Calculated properties

intermediate (INT) along the aqueous-phase pathway for Nb–O bond breaking by F⁻ in the NbO(OH)2-ONbO(OH)2 cluster model of Nb2O5, 3 further explicit waters, etchant at 1 mol/L, a path on which the metal first binds the new group; at this point: with the bond whole and a new group other than water on the metal by ωB97M-V/SMD//B3LYP-D4 -> WBI(Nb–O_leaving) 0.54, intrinsic atomic orbital partial charge on the central niobium atom 1.83 e, leaving O atom charge (IAO) -0.83 e, Nb-F WBO (newly formed bond) 0.56
transition state 2 of the NbO(OH)2-ONbO(OH)2 + HF2⁻ reaction in aqueous solution (Nb–O scission, cluster model of Nb2O5), 3 further explicit waters, etchant at 1 mol/L, a path on which the metal first binds the new group; at this point: Nb-F forms by ωB97M-V/SMD//B3LYP-D4 -> WBI(Nb–O_leaving) 0.83, intrinsic atomic orbital partial charge on the central niobium atom 1.86 e, leaving O atom charge (IAO) -0.83 e, Wiberg bond index of the forming Nb–F bond 0.05